Computed values

formula	symmetry	system	method	remark	result
interfacial Pd at coincident Cu(111)/Ti(0001)	-	interfacial solute density of one atom per 0.66 nm², 4:3 surface cells in coincidence at 30°, titanium layer strained by -0.6% and -0.6%	DFT-r2SCAN	not checked against measurements; an idealized interface, with no sites tried inside the Ti; the conductor would break within itself first	free-surface segregation energy from a substitutional site in bulk Cu (negative if bound) (solute on the Cu fracture surface) -0.17 eV
adsorbed AlH(CH₃)₂ splitting into adsorbed AlH(CH₃) and adsorbed CH₃ on the Al-terminated (110) facet of Al₃Ta, precovered with 8.6 CH₃O nm⁻²	-	slab area 1.4 × 10⁻¹⁴ cm² per cell	harmonic transition-state theory on RPBE//rev-vdW-DF2	the layer has a lower arrangement that the search missed; the surface itself rearranges; the layer rearranges into a higher form than its reference, and a lower one may exist; only an estimate, as no saddle converged	log10 of the reaction probability per collision from the gas (300 °C, if the layer doesn't block it) -28.4
alpha-quartz SiO₂	-	hafnium–zirconium complex (Hf_Si–Zr_Si), charge +1, spin 1/2, about C1 symmetry, nucleus: Zr with 6 O at 1.90 to 2.82 Å, part of the defect, 2.19 Å from the atom with the most spin	DFT-HSE06	the isotropic part is numerically unsure by about 3 MHz; the isotropic part lacks core polarization	isotropic ⁹¹Zr hyperfine coupling a 18.3 MHz
amorphous gallium-zinc oxide (5:1 Ga:Zn)	-	Ga atom (bonded to 4 O; 3.62 Å from the defect) at an O vacancy holding one H (charge +1; as H on metal; the missing O was bonded to 2 Ga and 1 Zn; nearest metals Ga at 1.6 Å, Zn at 2.3 Å, Ga at 2.8 Å, Ga at 2.8 Å and Ga at 3.2 Å)	HSE06 on r²SCAN geometries	such values missed their lab check; a learned potential made the glass	quadrupole coupling C_Q of ⁷¹Ga 27.2 MHz
C	Fd3̄m	oxygen–oxygen complex (O_C–O_C), charge +1, Cs symmetry, atom: the defect's O with the shorter distance to its nearest C, with 2 C as neighbours	RPBE at r²SCAN's lattice	-	single-atom (Einstein) wavenumber (stiffest axis, with all other atoms held, 96-site cell, one k-point) 826 cm-1
layered hexagonal (held flat) AlN with Y on 16.7% of the cation sites, with the dopants confined to every second basal plane	-	stress-free, Al40Y8N48 cell	r²SCAN+rVV10	-	volume per cation site 21.97 Å³; c/a ratio 1.279
[TaO(C₃H₂O₄)(OH)₃]²⁻ anion in water	-	distorted octahedral, singlet, ligand bound by 2 carboxyl O; ligand, in any protonation state: malonate	ωB97M-V/SMD//B3LYP-D4 with no outer waters	-	intrinsic atomic orbital charge on Ta 1.87 e; intrinsic atomic orbital charge on the malonate ligand -1.48 e; mean intrinsic atomic orbital charge per hydroxide ligand -0.51 e; intrinsic atomic orbital charge on the oxo ligand -0.85 e; intrinsic atomic orbital charge on the most positive H 0.395 e
amorphous In-Zn oxide (In:Zn = 1:2)	-	O atom (bonded to 2 In and 1 Zn; to 2 In and 2 Zn without the defect; 2.94 Å from the defect) at interstitial H (charge -1; as a hydroxyl; nearest metals Zn at 2.5 Å, Zn at 2.5 Å, In at 2.7 Å, In at 2.9 Å and Zn at 3.0 Å)	DFT-r2SCAN	not checked against measurements; a learned potential made the glass; it may ionize in a larger cell; metals trap two of the electrons, and in HSE06 such forms are almost never as stable as charge +1; includes a lasting rearrangement of the glass; without the cell's charged background, about 0.2 eV higher per unit of positive charge; with the core hole its sign may differ	initial-state O 1s binding-energy shift (relative to its element's mean in the defect-free film) -0.38 eV; initial-state O 1s binding-energy shift (relative to the same atom without the defect) -0.46 eV
amorphous In2O3	-	In atom (neighbours O at 2.14, 2.14, 2.16, 2.18 and 2.34 Å; H at 2.04 Å; nearest metal In at 3.14 Å; 2.04 Å from the defect) at an O vacancy holding one H (charge +1; as H on metal; the missing O was bonded to 4 In; nearest metals In at 2.2 Å, In at 2.3 Å, In at 2.3 Å, In at 2.6 Å and In at 3.9 Å)	LAK on r²SCAN geometries	such values missed their lab check, which had only other elements; a learned potential made the glass	quadrupole coupling C_Q of ¹¹⁵In 109 MHz; field-gradient asymmetry η 0.72
amorphous HfO₂ with 6.7 OH groups/nm²	-	N atom (in C6H19AlN3; bonded to 2 C and Al) of reacted Al(NMe2)3 (turned into C6H19AlN3 (with H from the slab, on Hf and O)), adsorbate coverage of 0.84 per nm²	r²SCAN ΔSCF on r²SCAN+rVV10 geometries	not checked against measurements; one small patch, and a learned potential made the glass; other products may be lower	core-level N 1s binding-energy shift (relative to N bonded to 2 C and Al in gaseous Al(NMe2)3) -0.23 eV; initial-state part of the N 1s shift (relative to N bonded to 2 C and Al in gaseous Al(NMe2)3) 0.37 eV; final-state (screening) part of the N 1s shift (relative to N bonded to 2 C and Al in gaseous Al(NMe2)3) -0.60 eV
ordered In₀.₅Al₀.₅P	P4̄m2	tantalum at the indium position	DFT-r2SCAN	-	distance from the Ta atom to its nearest neighbour, P (charge +2) 2.42 Å; displacement of the Ta atom from the lattice site (charge +2) 0.02 Å; distance from the Ta atom to its nearest neighbour, P (charge +1) 2.45 Å; displacement of the Ta atom from the lattice site (charge +1) 0.01 Å; distance from the Ta atom to its nearest neighbour, P (charge 0) 2.46 Å; displacement of the Ta atom from the lattice site (charge 0) 0.01 Å
gaseous NbO(OH)3	-	name: trihydroxooxoniobium	binary-encounter-Bethe (BEB) theory on G0W0 levels//ωB97X-D3(BJ)	not checked against measurements	total electron-impact ionization cross section at 100 eV 12.1 Å²; total electron-impact ionization cross section at 200 eV 10.3 Å²; total electron-impact ionization cross section at 500 eV 6.43 Å²; total electron-impact ionization cross section at 1000 eV 3.99 Å²
the reaction HF* → F* + H* on Si-terminated PtSi(011) (axes b < a < c) precovered with 5.7 F per nm²	-	1.58 nm² cell	RPBE//rev-vdW-DF2	the surface itself rearranges; counts from the reactant's rearranged layer; the top may be too high, as its layer is in a higher form than the reactant's	energy of the transition state relative to the gas-phase reactant 1.33 eV; energy of the transition state less that on the clean surface, both relative to the gas 0.98 eV
alpha-Ge	-	substitutional cerium dopant	DD-RSH-CAM	a further charge may be stable; this method missed its lab check	lowest stable charge -1 e
a single Pt adatom on β-Si3N4(10-10) with 4.5 NH2 and 4.5 NH per nm²	-	unreacted with the surface	rev-vdW-DF2	the same calculation in r2SCAN+rVV10 missed its lab check; an atom lies within the surface; the program warned about an electronic state	binding energy against the free atom (positive if bound) 2.79 eV
4H-SiC	-	silicon–silicon complex (Si_C–Si_C), 4H polytype, charge +1, spin 1/2, on the hexagonal site of C and the hexagonal site of C, about Cs symmetry, nucleus: Si with 2 C at 1.81 Å and 2 Si at 2.17 Å, 2.17 Å from the atom with the most spin	DD-PBE0 on HSE06 geometries	the isotropic part lacks core polarization	isotropic ²⁹Si hyperfine coupling a -20.5 MHz; axial ²⁹Si hyperfine coupling b (A∥ = a + 2b) -23.2 MHz